At the AM05 level, Cs2Rb2AgAu3S2Se2 (P1) (remark: doubtful: it includes the strain energy of another functional's geometry) shows a CsRbAg2SSe–CsRbAu2SSe mixing energy (Amm2 endmembers as reference) of -4.481 meV/atom.